{"compound": "diamond cubic Si", "system": "complex of a monovacancy and interstitial Li, total magnetic moment 3 μB for q = 0 and 2 μB for q = -1", "method": "HISS + one-dimensional multiphonon theory with HSE06 coupling", "remark": "the spin is unsure; from an extrapolated curve; other routes probably dominate; such values missed their lab check badly, and real capture can be far faster", "hole capture cross section by direct multiphonon emission at room temperature for the defect in charge state -1 [cm²]": 1.8e-23}
{"compound": "4H-SiC", "space_group": "P63mc", "system": "interstitial Ag, net spin 1 μB at charge 0 and 0 μB at charge -1, in a metastable form at charge 0", "method": "HSE06 + one-dimensional multiphonon theory", "remark": "one charge is never the lowest (negative U); such values missed their lab check badly, and real capture can be far faster", "σn (direct multiphonon, 300 K, q = 0) [cm²]": 9.7e-17, "σn (direct multiphonon, 150 K, q = 0) [cm²]": 9.4e-17, "σn (direct multiphonon, 450 K, q = 0) [cm²]": 1.4e-16, "electron capture coefficient Cn at room temperature by direct multiphonon capture, initial charge state 0 [cm³/s]": 1.9e-09, "Ea of the electron capture cross section around 300 K, defect initially in charge state 0 [eV]": 0.01}
{"compound": "C-type Y2O3", "system": "vacancy on the O sublattice, total magnetic moment 0 μB for q = +2 and 1 μB for q = +1", "method": "HISS + one-dimensional multiphonon theory with HSE06 coupling", "remark": "other routes probably dominate; such values missed their lab check badly, and real capture can be far faster", "σn (direct multiphonon, 300 K, q = +2) [cm²]": 1.6e-19}
{"compound": "monoclinic HfO2", "space_group": "P21/c", "system": "Rh on Hf's site, net spin 3 μB at charge +2 and 2 μB at charge +1", "method": "DD-r2SCAN + one-dimensional multiphonon theory with HSE06 coupling", "remark": "the same atoms are lower as another defect; the spin is unsure; a lower electronic state was found; the host also self-traps holes; from an extrapolated curve; such values missed their lab check badly, and real capture can be far faster", "hole capture cross section by direct multiphonon emission at room temperature for the defect in charge state +1 [cm²]": 5e-19}
{"compound": "quartz (SiO2)", "space_group": "P3_221", "system": "interstitial N, total spin moment of 1 μB in the -2 charge state and 0 μB in the -3 charge state, with a metastable structure in the -2 charge state", "method": "r2SCAN + one-dimensional multiphonon theory with HSE06 coupling", "remark": "one charge is never the lowest (negative U); an unsure charge correction; one vibration describes it poorly; the repulsion is overstated; such values missed their lab check badly, and real capture can be far faster", "σn (direct multiphonon, 300 K, q = -2) [cm²]": 2.5e-23}
{"compound": "rock salt MgO", "system": "S replacing O, total magnetic moment 1 μB for q = +1 and 0 μB for q = 0", "method": "HSE06 + one-dimensional multiphonon theory", "remark": "the carrier changes its orbital on the way; from an extrapolated curve; such values missed their lab check badly, and real capture can be far faster", "hole capture cross section by direct multiphonon emission at room temperature for the defect in charge state 0 [cm²]": 7.9e-15, "hole capture cross section by direct multiphonon emission at 150 K for the defect in charge state 0 [cm²]": 1.1e-14, "hole capture cross section by direct multiphonon emission at 450 K for the defect in charge state 0 [cm²]": 6.2e-15, "hole capture coefficient Cp at room temperature by direct multiphonon capture, initial charge state 0 [cm³/s]": 6.1e-08, "apparent activation energy Eσ for hole capture at charge 0, from the cross-section near 300 K [eV]": -0.01}
{"compound": "bixbyite In2O3", "space_group": "Ia-3", "system": "Be replacing In, In site, CN = 6 (O), d_avg = 2.19 Å, M = 1 μB (q = 0), 0 μB (q = -1)", "method": "HSE06 + one-dimensional multiphonon theory", "remark": "the same atoms are lower as another defect; the carrier changes its orbital on the way; the host also self-traps holes; from an extrapolated curve; near or past the s-wave limit, so it only shows fast capture; such values missed their lab check badly, and real capture can be far faster", "hole capture cross section by direct multiphonon emission at room temperature for the defect in charge state -1 [cm²]": 1.3e-13, "hole capture cross section by direct multiphonon emission at 150 K for the defect in charge state -1 [cm²]": 2.7e-13, "hole capture cross section by direct multiphonon emission at 450 K for the defect in charge state -1 [cm²]": 8.4e-14, "hole capture coefficient Cp at room temperature by direct multiphonon capture, initial charge state -1 [cm³/s]": 7e-07, "apparent activation energy Eσ for hole capture at charge -1, from the cross-section near 300 K [eV]": -0.03}
{"compound": "beta-Ga2O3", "space_group": "C2/m", "system": "Fe on Ga's site, on the Ga site with 6 O neighbours at a mean 2.00 Å, net spin 4 μB at charge +1 and 5 μB at charge 0", "method": "HSE06 + one-dimensional multiphonon theory", "remark": "the spin is unsure; the host also self-traps holes; from an extrapolated curve; such values missed their lab check badly, and real capture can be far faster", "hole capture cross section by direct multiphonon emission at room temperature for the defect in charge state 0 [cm²]": 1.1e-15, "hole capture cross section by direct multiphonon emission at 150 K for the defect in charge state 0 [cm²]": 1.4e-15, "hole capture cross section by direct multiphonon emission at 450 K for the defect in charge state 0 [cm²]": 8.9e-16, "hole capture coefficient Cp at room temperature by direct multiphonon capture, initial charge state 0 [cm³/s]": 6.4e-09, "apparent activation energy Eσ for hole capture at charge 0, from the cross-section near 300 K [eV]": -0.01}
{"compound": "wurtzite GaN", "system": "interstitial H, total magnetic moment 1 μB for q = 0 and 0 μB for q = -1", "method": "r2SCAN + one-dimensional multiphonon theory with HSE06 coupling", "remark": "one charge is never the lowest (negative U); from an extrapolated curve; other routes probably dominate; such values missed their lab check badly, and real capture can be far faster", "hole capture cross section by direct multiphonon emission at room temperature for the defect in charge state -1 [cm²]": 9.3e-19}
{"compound": "HfZrO4", "space_group": "Pc", "system": "Co on Hf's site, net spin 2 μB at charge +1 and 3 μB at charge 0, in a metastable form at charge 0", "method": "HISS + one-dimensional multiphonon theory with HSE06 coupling", "remark": "the same atoms are lower as another defect; a lower electronic state was found; the host also self-traps holes; from an extrapolated curve; such values missed their lab check badly, and real capture can be far faster", "hole capture cross section by direct multiphonon emission at room temperature for the defect in charge state 0 [cm²]": 5.3e-15}
{"compound": "β-Si3N4", "system": "S replacing N, N site type: 3 × Si at mean 1.74 Å, spin polarization 0 μB at q = -1 and 1 μB at q = -2, metastable minimum used for q = -1", "method": "r2SCAN + one-dimensional multiphonon theory with HSE06 coupling", "remark": "it has rearranged away from the named sites; one charge is never the lowest (negative U); from an extrapolated curve; such values missed their lab check badly, and real capture can be far faster", "σn (direct multiphonon, 300 K, q = -1) [cm²]": 2.9e-17}
{"compound": "zinc-blende GaAs", "space_group": "F-43m", "system": "As on Ga's site, net spin 1 μB at charge +1 and 0 μB at charge 0", "method": "DD-r2SCAN + one-dimensional multiphonon theory with HSE06 coupling", "remark": "this level is far from its measurements; other routes probably dominate; such values missed their lab check badly, and real capture can be far faster", "σn (direct multiphonon, 300 K, q = +1) [cm²]": 5e-18}
{"compound": "corundum (Al2O3)", "system": "vacancy on the O sublattice, total magnetic moment 0 μB for q = 0 and 1 μB for q = -1", "method": "HISS + one-dimensional multiphonon theory with HSE06 coupling", "remark": "one charge is never the lowest (negative U); such values missed their lab check badly, and real capture can be far faster", "σn (direct multiphonon, 300 K, q = 0) [cm²]": 1.1e-18}
{"compound": "hexagonal La2O3", "space_group": "P-3m1", "system": "Al on La's site, net spin 1 μB at charge +1 and 0 μB at charge 0", "method": "HSE06 + one-dimensional multiphonon theory", "remark": "the host also self-traps holes; from an extrapolated curve; such values missed their lab check badly, and real capture can be far faster", "hole capture cross section by direct multiphonon emission at room temperature for the defect in charge state 0 [cm²]": 2.9e-15, "hole capture cross section by direct multiphonon emission at 150 K for the defect in charge state 0 [cm²]": 3.6e-15, "hole capture cross section by direct multiphonon emission at 450 K for the defect in charge state 0 [cm²]": 2.5e-15, "hole capture coefficient Cp at room temperature by direct multiphonon capture, initial charge state 0 [cm³/s]": 2.3e-08, "apparent activation energy Eσ for hole capture at charge 0, from the cross-section near 300 K [eV]": -0.01}
{"compound": "HfSiO4", "space_group": "I41/amd", "system": "interstitial H, net spin 0 μB at charge +1 and 1 μB at charge 0", "method": "DD-r2SCAN + one-dimensional multiphonon theory with HSE06 coupling", "remark": "one charge is never the lowest (negative U); the carrier changes its orbital on the way; one vibration describes it poorly; from an extrapolated curve; other routes probably dominate; such values missed their lab check badly, and real capture can be far faster", "σn (direct multiphonon, 300 K, q = +1) [cm²]": 4.7e-19}
{"compound": "indium gallium zinc oxide (InGaZnO4)", "space_group": "P2/m", "system": "gallium–oxygen divacancy, ordered cation arrangement, O site bonded to 2 Ga and 2 Zn at 1.99 Å on average, net magnetization 2 μB (q = +1), 1 μB (q = 0)", "method": "HISS + one-dimensional multiphonon theory with HSE06 coupling", "remark": "one charge is never the lowest (negative U); from an extrapolated curve; other routes probably dominate; depends on where the coupling is taken; such values missed their lab check badly, and real capture can be far faster", "σn (direct multiphonon, 300 K, q = +1) [cm²]": 4.3e-18}
{"compound": "zinc blende SiGe", "space_group": "F-43m", "system": "complex of a vacancy on the Si sublattice and interstitial F, ordered compound, not a random alloy, M_tot(q = +1) = 0 μB, M_tot(q = 0) = 1 μB", "method": "DD-r2SCAN + one-dimensional multiphonon theory with HSE06 coupling", "remark": "the same atoms are lower as another defect; the carrier changes its orbital on the way; from an extrapolated curve; other routes probably dominate; such values missed their lab check badly, and real capture can be far faster", "σn (direct multiphonon, 300 K, q = +1) [cm²]": 2.8e-24}
{"compound": "2H-AlN", "system": "C replacing N, total magnetic moment 0 μB for q = +3 and 1 μB for q = +2", "method": "HISS + one-dimensional multiphonon theory with HSE06 coupling", "remark": "one charge is never the lowest (negative U); a lower electronic state was found; the spin is unsure; the repulsion is overstated; such values missed their lab check badly, and real capture can be far faster", "hole capture cross section by direct multiphonon emission at room temperature for the defect in charge state +2 [cm²]": 6.3e-24}
{"compound": "rutile (TiO2)", "system": "Ag replacing Ti, total spin moment of 1 μB in the 0 charge state and 0 μB in the -1 charge state, with a metastable structure in the 0 charge state", "method": "r2SCAN + one-dimensional multiphonon theory with HSE06 coupling", "remark": "the spin is unsure; the carrier changes its orbital on the way; depends on the cell's size; the host also self-traps holes; other routes probably dominate; such values missed their lab check badly, and real capture can be far faster", "hole capture cross section by direct multiphonon emission at room temperature for the defect in charge state -1 [cm²]": 3.4e-19}
{"compound": "diamond (C)", "system": "substitutional Hf impurity, total magnetic moment 1 μB for q = +1 and 0 μB for q = 0", "method": "r2SCAN + one-dimensional multiphonon theory with HSE06 coupling", "remark": "the carrier changes its orbital on the way; from an extrapolated curve; such values missed their lab check badly, and real capture can be far faster", "hole capture cross section by direct multiphonon emission at room temperature for the defect in charge state 0 [cm²]": 1.1e-14}
{"compound": "zinc-blende InP", "space_group": "F-43m", "system": "Au on In's site, net spin 3 μB at charge +1 and 2 μB at charge 0", "method": "DD-r2SCAN + one-dimensional multiphonon theory with HSE06 coupling", "remark": "the spin is unsure; such values missed their lab check badly, and real capture can be far faster", "hole capture cross section by direct multiphonon emission at room temperature for the defect in charge state 0 [cm²]": 3.8e-14}
{"compound": "diamond-cubic Ge", "space_group": "Fd-3m", "system": "Pt on Ge's site, net spin 1 μB at charge -1 and 0 μB at charge -2", "method": "HSE06 + one-dimensional multiphonon theory", "remark": "the spin is unsure; the carrier changes its orbital on the way; such values missed their lab check badly, and real capture can be far faster", "σn (direct multiphonon, 300 K, q = -1) [cm²]": 1.2e-16, "σn (direct multiphonon, 150 K, q = -1) [cm²]": 1.1e-16, "σn (direct multiphonon, 450 K, q = -1) [cm²]": 1.1e-16, "electron capture coefficient Cn at room temperature by direct multiphonon capture, initial charge state -1 [cm³/s]": 3e-09, "Ea of the electron capture cross section around 300 K, defect initially in charge state -1 [eV]": 0.00}